Computed values

compound, case, functional, remark, E(N moved into electrode) − E(N on its original site) [eV]
a shorted capacitor of wurtzite AlN (0001) between O-ended RuO2(101) electrodes, "8 cation planes thick, rutile RuO2 strained to fit the film, single domain, polarized from bottom to top, with one N moved from the film's outermost layer into the electrode at the bottom interface, one per 50 Å², neutral cell", LDA on r²SCAN+rVV10 geometries, not checked against measurements; an electrode reconstructed; the vacancy moved or changed its form; the defect may be spread over several sites, -1.43